Calculated properties

NbSi2 thermal ALD (substrate: Si-terminated NbSi2(10-12), first pulse: Nb(N(CH3)2)5, second pulse: Si2H6) (doses: 10 Pa for 2 s then 100 Pa for 10 s, with 5 s purges) was studied in a mean-field microkinetic model on rev-vdW-DF2 (worse than guessing on published processes) (remark: this model missed its lab check; growth from the precursor alone may be false; the model has no sink for the precursor's carbon, so any that stays limits growth; saturation is unsure, as dense layers rebuild the surface; no growth of NbSi2, with solid SiC favoured; that may be false, as this functional puts deposition too far uphill), where its net areal density of Nb atoms added per cycle at 200 °C equals 0.00 atoms/nm² and its net areal density of Si atoms added per cycle at 200 °C equals 0.00 atoms/nm².